## amorphous SiO$_{2}$ bearing 4.1 OH groups per square nanometer, P atom (in ClOP; bonded to O and Cl, and to 2 O of the surface) of the adsorbed product of the step O-H* + O-POCl2* → (O)2POCl* + HCl (earlier: POCl3 binds at O-H and loses Cl as HCl), adsorbed at a surface density of 0.69 × 10¹⁴ per cm²
PBEsol ΔSCF on r2SCAN+rVV10 geometries results
remark: its lab check passed, but had no case like this; one small patch, and a learned potential made the glass; the surface is metastable, as it has a lower form; the product may have lower forms
BE(P 2p3/2) relative to E$_{vac}$ of the surface prior to adsorption (single-line experimental calibration): 140.37 eV

## the gas-phase oxidative addition IrCl(CO)3 + SiH2Cl2 → Ir(SiH2Cl)Cl2(CO)3
ωB97X-D3(BJ) results
Ir Hirshfeld charge (product): 0.11 e

## short-circuited IrAl(110)/wurtzite ZnO(0001)/IrAl(110) capacitor, single-domain film of 8 cation layers, abrupt interfaces, CsCl-type IrAl coherently strained to the film
LDA on r2SCAN+rVV10 geometries results
remark: the same calculation in HSE06 missed its lab check; the electrode is strained by up to 6.5%; an electrode reconstructed; a band edge is near the Fermi level in r2SCAN+rVV10, so carriers may spill into the film
electron SBH at the interface on the tail side of the polarization vector: -0.70 eV
n-type SBH (polarization into the interface): -0.40 eV
hole injection barrier at the electrode from which the polarization points away: 1.46 eV
hole barrier Φ$_{h}$ at the interface with positive bound polarization charge: 1.16 eV

## otherwise adsorbate-free AlAs(110) surface, reaction Al(CH3)2* → AlCH3* + CH3* (decomposition of an adsorbed fragment; the group's CH3 moves to a surface Al atom that is bonded to its site, and its Al atom bonds to a surface As atom that is two bonds from its site) at two bonded surface atoms (Al-CH3 and As-Al(CH3)2), surface cell area 1.36 nm²
r2SCAN+rVV10 results
remark: the surface rearranged as it relaxed
Bader net atomic charge on the reacting As atom, transition state: -1.96 e
Bader net atomic charge on the reacting C atom, transition state: -0.76 e

## ($\bar{1}$11)-oriented monoclinic HfO$_{2}$ with a hydroxylated surface holding 2.3 terminal OH, 2.3 bridged OH and 2.3 H$_{2}$O per square nanometre, Mo atom (bonded to 2 O and 2 Cl, and to 2 O of the surface) of intact adsorbed MoO2Cl2, adsorbed at a surface density of 0.76 × 10¹⁴ per cm²
r2SCAN on r2SCAN+rVV10 geometries results
remark: a bond of the surface opens; less sure, as electrons probably drifted into a level that the hole pulls down
Bader charge on Mo in the core-hole state, including the charge of the hole: 2.29 e
Bader electron gain ΔN of the adsorbate in response to core ionization (overestimates the transferred charge): 0.52

## non-crystalline Ga$_{2}$O$_{3}$, O atom (neighbours Ga at 1.91 Å (which has 5 O), Ga at 1.96 Å (4 O), Ga at 1.97 Å (5 O), Ga at 2.14 Å (4 O)), defect-free, melt-quenched sample 5, broadened by 1 eV, energy scale aligned to the experimental peak of ZnO
r2SCAN with a full core hole results
remark: not checked against measurements; a learned potential made the glass
absolute height of the 1st of 3 peaks in the oxygen K-edge absorption spectrum: 1.53 Mb
O K-edge XANES peak height (absolute cross section, 2nd of 3 peaks): 0.96 Mb
σ$_{peak}$ (O K-edge XAS, peak 3 of 3): 0.33 Mb

## the gas-phase dissociative ionization e⁻ + Pt(CO)3(py) → Pt(CO)3 + pyridine⁺ + 2 e⁻, py: pyridine
PBE0-D3(BJ)//ωB97X-D3(BJ) results
remark: not checked against measurements
thermochemical reaction threshold ΔE(0 K): 9.29 eV

## wurtzite CdS (P63mc) with In on 6.25% of the Cd sites (1.2×10²¹ cm⁻³), periodic array of neutral dopants, at the undoped r2SCAN+rVV10 lattice, no spin-orbit coupling
LAK on r2SCAN geometries results
remark: the same calculation in HSE06 missed its lab check
Moss–Burstein shift from rigid-band filling of the pure host to the same electron concentration: 1.521 eV
optical effective mass of the undoped host in the rigid-band approximation at the same electron concentration: 0.508 m0
unscreened plasma energy of the undoped host in the rigid-band approximation at the same electron concentration: 1.84 eV

## amorphous InGaZn$_{4}$O$_{7}$ capped with amorphous HfO$_{2}$, Hf atom (bonded to 5 O at 2.03 to 2.46 Å and 1 N at 2.08 Å; bonded to the added N; 0.3 Å into the amorphous HfO2 from the interface) at an O vacancy with added N (charge -1; 0.9 Å into the amorphous InGaZn4O7 from the interface) in a stack
HSE06 ΔSCF results
remark: atoms' shifts narrowly missed their lab check; one small model of the interface; the frozen core made Hf's shifts 21% too large in test molecules
Hf 4f BE shift (reference: mean peak position inside the amorphous HfO$_{2}$, defect absent): -0.44 eV

## thermal ALD of Cu on Cu(111) from Cu(hfac)(cod), then O2, then NH3, doses: 10 Pa for 2 s then 100 Pa for 10 s then 100 Pa for 10 s, with 5 s purges, cod: 1,5-cyclooctadiene, hfac: hexafluoroacetylacetonate
a mean-field microkinetic model on optB88-vdW//rev-vdW-DF2 (worse than guessing on published processes) results
remark: this model missed its lab check; the precursor already loosens a ligand as it lands; the model has no sink for the precursor's carbon, so any that stays limits growth; saturation is unsure, as dense layers rebuild the surface; no growth of Cu, with solid C favoured; that may be false, as this functional puts deposition too far uphill
net growth per cycle (GPC) of Cu at 100 °C: 0.00 atoms/nm²

## amorphous In-Ga-Zn oxide (In:Ga:Zn = 4:2:3), In atom (neighbours O at 2.07, 2.12 and 2.20 Å; H at 1.91 Å; nearest metal Zn at 2.66 Å; 1.9 Å from the defect) with the most spin in its sphere at an O vacancy holding one H (charge 0; as H on metal; the missing O was bonded to 2 In and 1 Zn; nearest metals Zn at 1.9 Å, In at 1.9 Å, In at 2.9 Å, In at 2.9 Å and Ga at 3.2 Å)
LAK on r2SCAN geometries results
remark: not checked against measurements; a learned potential made the glass; the isotropic part lacks core polarization; this form is never the stable one in HSE06
isotropic part of the ¹¹⁵In hyperfine tensor: 2841 MHz
smallest-magnitude principal value of the ¹¹⁵In hyperfine tensor: 2733 MHz
principal ¹¹⁵In hyperfine coupling constant of intermediate magnitude: 2747 MHz
principal hyperfine parameter A$_{ii}$ of ¹¹⁵In (largest in magnitude): 3043 MHz

## La on Si's site near the interface of SiO2 on the polar faces of 4H-SiC, 0.9 Å into the 4H-SiC from interface 2, the C face, (000-1), of 4H-SiC against SiO2, at a site bonded to 4 C
TASK results
remark: one site in one model; one charge is only metastable; includes a wider rearrangement of the stack; not converged with the cell's size
(-1/-2) charge transition level above the VBM of 4H-SiC: 3.23 eV

## cobalt(20$\bar{2}$1) surface (P6$_{3}$/mmc), unreconstructed stepped surface, (10$\bar{1}$0) terraces with closely spaced top two planes, edge termination second lowest in PBEsol energy, with 6-fold coordinated Co as its least coordinated atom
DFT-PBEsol results
remark: not checked against measurements
E$_{surf}$: 3.15 J m-2
measured: Co (Fm-3m): mean surface energy 2.282 J/m² (high temperature, near melting point)

## zinc-blende gallium arsenide (F$\bar{4}$3m), Mg incorporated on the Ga sublattice paired with an As-on-Ga antisite, most stable geometry for each charge state
hybrid DFT (HSE06) results
(0/−) level relative to the valence band maximum: 1.05 eV
pressure derivative of the (0/-1) level position above the valence-band maximum: 22 meV/GPa
pressure coefficient of the depth of the (0/-1) charge transition level below the conduction band edge: 95 meV/GPa

## a-Ga-Zn-O (cation ratio Ga:Zn = 5:1), Ga atom (bonded to 4 O; 2.94 Å from the defect) at an O vacancy with one H 2.4 Å away (charge -1; as H on metal; the missing O was bonded to 2 Ga and 1 Zn; the metals nearest to the vacant site are Ga at 1.5 Å, Zn at 1.7 Å, Ga at 2.1 Å, Ga at 2.6 Å and Ga at 2.9 Å)
LAK on r2SCAN geometries results
remark: such values missed their lab check; a learned potential made the glass; metals trap two of the electrons
⁷¹Ga QCC (C_Q): -20.7 MHz

## dimolybdenum carbide (Pbcn), ζ-Fe$_{2}$N structure type, a < c < b setting, uniaxial tensile stress along [100] with all other stress components relaxed to zero
DFT-PBEsol results
true tensile stress at 15% strain: 26.6 GPa
true tensile stress at 16.2% strain: 26.4 GPa
true tensile stress at 17.5% strain: 23.7 GPa

## Si at the Σ9 (114)[1$\bar{1}$0] symmetric tilt boundary in face-centred cubic Rh, occupying Rh lattice sites, 0.82 solutes per nm²
PBEsol + Landauer transport results
remark: the same calculation in r2SCAN missed its lab check on pure metals' clean boundaries; may not be converged
ΔRA relative to the clean boundary: 0.013 fΩ m²
AR: 0.432 fΩ m²
1 − T̄ (T̄ = mean electron transmission probability): 50.5 %
Landauer conductance per unit cross-sectional area: 1.167 ×10¹⁵ S/m²

## O-vacancy defect near the interface between HfO$_{2}$ and Si(001), 1.1 Å into the amorphous HfO2 from interface 1, the upper (001) face of Si against HfO2, total charge 0, reaction: the O vacancy + H2 → 2 H on its cations
RPBE results
remark: one path at one site in one model; the bonds that change differ from those named; more than one step, with one saddle converged; the reactants have a lower arrangement; not checked against measurements
activation barrier in the forward direction: 0.57 eV

## borosilicate glass with four B to 15 Si (modelled as Si30B8O72), reaction Si-O + H2 → Si-H + H-O of one molecule with one Si-O bond, at one 1.62 Å bond picked as typical, with the attacked Si bonded to 4 O, and the leaving O to 2 Si at an angle of 136° to the bond, with the molecule beside it, before it reacts
r2SCAN+rVV10 results
remark: the glass is a bond-switching model
Bader charge on Si at the site of attack: 3.27 e
Bader charge on the leaving O atom: -1.63 e
Bader charge of the molecule-derived attacking H: 0.02 e
atoms-in-molecules (AIM) net charge of the transferred hydrogen: -0.01 e

## aqueous-phase scission of the silicon–oxygen bond in SiF$_{3}$-OSiH$_{3}$ (a molecular model for SiO$_{2}$) by H$_{3}$PO$_{4}$, 4 additional explicit water molecules, 1 M etchant, associative mechanism
PBE0-D3(BJ)/SMD//B3LYP-D4 results
remark: this method missed its lab check
free energy of the pre-reaction complex with respect to the isolated reactants at 25 °C: 20.8 kJ/mol
Gibbs free energy change at 25 °C from the separated reactants to transition state 1 (Si-O bond-forming step): 24.2 kJ/mol
Gibbs free energy of the first intermediate (adduct) relative to the separated reactants at 25 °C: 1.3 kJ/mol
Gibbs free energy of TS2 (Si–O bond formation) relative to the separated reactants at 25 °C: 34.7 kJ/mol
second-intermediate free energy referenced to the free reactants (adduct, 25 °C): 12.1 kJ/mol
Int3 adduct free energy vs. free reactants (25 °C): 22.5 kJ/mol

## reaction Ni(tmeda)Cl* → Ni(tmeda)* + Cl* on Ni/Si-terminated NiSi(010) (axes b < a < c), tmeda: tetramethylethylenediamine
rev-vdW-DF2 results
remark: this method puts whole depositions too far uphill
ΔE of reaction with adsorbates at infinite separation: -0.63 eV

## gaseous Al(OiPr)2, name: diisopropoxoaluminium
binary-encounter-Bethe (BEB) theory on G0W0 levels//ωB97X-D3(BJ) results
remark: not checked against measurements
70 eV total electron ionisation (EI) cross-section: 24.1 Å²
100 eV total electron ionisation (EI) cross-section: 23.5 Å²
200 eV total electron ionisation (EI) cross-section: 18.7 Å²
500 eV total electron ionisation (EI) cross-section: 11.0 Å²
1000 eV total electron ionisation (EI) cross-section: 6.66 Å²

## polar orthorhombic (Pca21) HfO$_{2}$ with La on 6.25% of the cation sites and Ta on 6.25% of the cation sites, lattice-matched to the polar phase's (001) plane under -2% biaxial strain, own minimum-energy orientation, cation disorder from a single Hf$_{28}$La$_{2}$Ta$_{2}$O$_{64}$ SQS
DFT (LDA) results
remark: not checked against measurements
min(a$_{pc}$, b$_{pc}$, c$_{pc}$): 4.917 Å
intermediate-length cell edge in the pseudocubic setting: 5.099 Å
longest cell edge in the pseudocubic setting: 5.225 Å

## a-Ga-Zn-O (cation ratio Ga:Zn = 1:2), Zn atom (bonded to 4 O at 1.86 to 2.30 Å), pristine, quenched model 6
LAK on r2SCAN geometries results
remark: such values missed their lab check; a learned potential made the glass; the sign means little, as η is near 1
nuclear quadrupole coupling constant C_Q of ⁶⁷Zn: 42.6 MHz

## wurtzite gallium nitride (P6$_{3}$mc), Fe incorporated on the Ga sublattice paired with Al incorporated on the Ga sublattice, charge 0, spin 5/2, about C1 symmetry, nucleus: Ga with 4 N at 1.94 to 1.95 Å, 3.2 Å from the atom with the most spin, mean of 2 alike
hybrid DFT (HSE06) results
remark: the sign means little, as η is near 1
C$_{Q}$(⁶⁹Ga): 1.73 MHz
η$_{Q}$: 1

## amorphous In-Ga-Zn oxide (In:Ga:Zn = 10:1:1), O atom (neighbours In at 2.08 Å (which has 5 O), In at 2.22 Å (5 O), In at 2.25 Å (5 O), In at 2.36 Å (6 O)), defect-free, quenched sample 5
r2SCAN ΔSCF results
remark: not checked against measurements; a learned potential made the glass
O 1s XPS binding energy shift vs. the mean over O atoms in the defect-free film: 0.22 eV

## Pca2₁ ZrO$_{2}$ with 6.25% Nd on cation sites, compensated by vacancies on 1.56% of O sites, (001)-oriented film at 0% epitaxial strain, biaxial, one Zr$_{30}$Nd$_{2}$O$_{63}$ special quasirandom structure, uniform switching through the Pbcm phase, oxygen ions passing through the cation planes
DFT-PBEsol results
remark: the same calculation in r2SCAN+rVV10 missed its lab check; real films switch at far lower fields
intrinsic E$_{c}$ from the steepest slope of the path (forward): 15.2 MV/cm
intrinsic switching field from the maximum slope of the energy path, backward: 14.7 MV/cm

## Ti2AlC (P63/mmc), K on Al's site
DFT (r2SCAN) results
q$_{Bader}$(K): 0.44 e
local magnetic moment on K: 0 μ_B
Ω$_{rel}$: 11.8 Å3
minimum K-Ti distance: 2.97 Å
minimum K-Al distance: 3.21 Å
minimum K-C distance: 3.83 Å

## formation of SiHCl$_{2}$SiCl$_{3}$ from SiCl$_{4}$ and SiHCl via gas-phase insertion
ωB97X-D3(BJ) results
length of the first reactant's silicon–chlorine bond undergoing reaction: 2.02 Å
Mayer bond order of the first reactant's reacting silicon–chlorine bond: 1.25
net charge on the Si atom in reactant 1 by Hirshfeld partitioning: 0.34 e

## isolated Ru adatom at the A-type step (square microfacet) of Ru(0001), with every third edge site occupied by Sb
RPBE results
remark: the same calculation in r2SCAN+rVV10 missed its lab check on barriers; the adatom is metastable, as it's lower once it enters or rearranges the surface; functionals disagree on its spin; the added element's arrangement is assumed
activation energy for step descent via the exchange mechanism, starting at the upper edge: 0.448 eV
ESB for descent by exchange (descent transition state relative to terrace transition state): 0.023 eV

## clean Si-Co-Si trilayer-terminated CoSi$_{2}$(111), Br atom (bonded to Ti, and to Si and Co of the surface; one of 2 alike) of intact adsorbed TiBr4, adsorbed at a surface density of 0.91 × 10¹⁴ per cm²
RPBE ΔSCF on r2SCAN+rVV10 geometries results
remark: its lab check passed, but had no case like this; partly dissociated, with a bond stretched by over 18%; at best metastable, as a reacted form is lower
Br 3d5/2 binding energy (referenced to the Fermi level, calibrated to one measured line): 69.22 eV

## gas-phase ligand exchange MoCp2Cl2 + SiH3N(CH3)2 → Mo(N(CH3)2)Cp2Cl + SiH3Cl
ωB97X-D3(BJ) results
length of the newly formed Mo–N bond in the first product: 2.05 Å
Mayer bond order of the first product's new molybdenum–nitrogen bond: 0.87
charge on Mo in the first product from Hirshfeld population analysis: 0.55 e
Si-Cl bond length in the second product (bond formed by the reaction): 2.05 Å
Mayer bond order (MBO) of the newly formed Si–Cl bond in the second product: 1.13
q(Si) (Hirshfeld, second product): 0.34 e